Computed values

## Sr5Mo2P7 (P-1)
r2SCAN+rVV10 results
calculated band gap: 0.68 eV